Formula & System & Theory & Shortest Cr–S separation, defect charge +1 [Å] & Cr displacement from the ideal lattice site, charge state +1 [Å] & Shortest Cr–S separation, defect charge 0 [Å] & Cr displacement from the ideal lattice site, charge state 0 [Å] \\
\hline
hawleyite (cadmium sulfide) & Cr_Cd defect & DD-RSH-CAM & 2.35 & 0.09 & 2.45 & 0.04 \\